Computed values

[ωB97X-D3(BJ)] gaseous SbOBr⁺, doublet, cation of: bromooxoantimony: zero-point energy correction = 0.070 eV
[r²SCAN ΔSCF on r²SCAN+rVV10 geometries] Ru(0001) (clean surface), N atom (bonded to 2 C, and to Ru of the surface) of intact adsorbed 1,2,4-triazole, coverage 0.99 per nm² (remark: its lab check passed, but had no case like this): binding energy E_b of the nitrogen 1s level with respect to the Fermi energy after calibration to one experimental line = 398.40 eV
[r²SCAN+rVV10] bare Cu(111), reaction [C4H9S]* + HfI4 → I* + [C4H9S]HfI3 at a full inhibitor layer of butanethiol (bound by BuSH → C4H9S* + ½ H2; 6.1 per nm²), less one molecule per cell,, 1.48 nm² cell (remark: not checked against measurements; the separated products may be too high): overall energy change of reaction from isolated reactants to isolated products = -0.04 eV
[r²SCAN with semicore states] amorphous In2O3, O atom (bonded to 4 In at 2.10 to 2.38 Å), defect-free, quenched sample 2 (remark: such values missed their lab check; a learned potential made the glass; the sign means little, as η is near 1): ¹⁷O QCC (C_Q) = -2.24 MHz
[HSE06 on r²SCAN geometries] amorphous In-Ga-Zn-O (In:Ga:Zn = 1:3:2), H atom (neighbours Ga at 1.67 Å (which has 3 O), Ga at 1.72 Å (3 O); nearest O at 2.69 and 2.78 Å) at an O vacancy holding one H (charge +1; as H on metal; the missing O was bonded to 2 Ga and 1 Zn; nearest metals Ga at 2.0 Å, Ga at 2.0 Å, Zn at 2.9 Å, Ga at 3.2 Å and Ga at 3.3 Å) (remark: such values missed their lab check, which had only other elements; a learned potential made the glass): ²H C_Q = 0.064 MHz, asymmetry parameter η of the electric field gradient tensor = 0.61
[scalar-relativistic Hartree-Fock] isolated Si⁰–S⁰ atom pair, lowest electronic state found, relative to the separate atoms (remark: not checked against measurements): interaction potential at an internuclear distance of 0.9 Å = 93.10 eV, interaction potential at an internuclear distance of 1 Å = 63.21 eV, interaction potential at an internuclear distance of 1.1 Å = 41.58 eV, interaction potential at an internuclear distance of 1.2 Å = 25.66 eV, interaction potential at an internuclear distance of 1.3 Å = 14.40 eV, interaction potential at an internuclear distance of 1.4 Å = 6.801 eV
[RPBE//r²SCAN+rVV10] alpha-cristobalite SiO2 (101) surface, single silanol coverage 4.9 /nm², reaction O-H* + Sn(tBu)(NMe2)3 → O-Sn(tBu)(NMe2)2* + HNMe2 (first ligand exchange), 1.63 nm² cell (remark: not checked against measurements): adsorption energy prior to reaction, negative for binding = -0.02 eV, reaction energy after desorption of the gaseous product, relative to the separated reactants = -0.65 eV, best-site reaction energy including product desorption, from separated reactants to separated products (best of the sites found) = -0.60 eV, energy change from separated reactants to products still adsorbed on the surface = 0.05 eV, desorption energy of the gaseous product = -0.71 eV
[a collision-limit estimate on r²SCAN-D4//PBE0-D3(BJ)] gas-phase reaction SbMe2(SH) → SbMe2 + SH (remark: not checked against measurements): log10 of the upper-bound first-order rate constant (s⁻¹) in the high-pressure limit at 200 °C = -11.8, log10 of the upper-bound first-order rate constant (s⁻¹) in the high-pressure limit at 300 °C = -6.7, log10 of the upper-bound first-order rate constant (s⁻¹) in the high-pressure limit at 400 °C = -3.2